Calculated properties

Q: What does r2SCAN meta-GGA give for KGe2H (P6_3mc, hexagonal)?
A: The net spin moment is 0.0 μ_B/atom.

Task: estimate the r2SCAN meta-GGA result for NdZnAsO (P4/nmm, tetragonal) (remark: 4f moments left out).
Answer: net spin moment 0.0 μ_B/atom

Task: estimate the r²SCAN+rVV10 result for Cs2PbGeI6 (Fm-3m, cubic).
Answer: net spin moment 0.0 μ_B/atom

Q: What does r2SCAN meta-GGA give for tetragonal NaTaO3?
A: The net spin moment is 0.0 μ_B/atom.

Q: What does r²SCAN+rVV10 give for LiCaTeI (P4/mmm, tetragonal)?
A: The net spin moment is 0.0 μ_B/atom.

Q: What does r²SCAN+rVV10 give for ZnSnS3 (R3m)?
A: The net spin moment is 0.0 μ_B/atom.

Q: What does r2SCAN meta-GGA give for NaScZr2N4 (sodium scandium zirconium nitride) (R-3m, rhombohedral)?
A: The net spin moment is 0.0 μ_B/atom.

Task: estimate the r2SCAN meta-GGA result for CaSc2P2 (calcium scandium phosphide) (I4/mmm, tetragonal).
Answer: net spin moment 0.0 μ_B/atom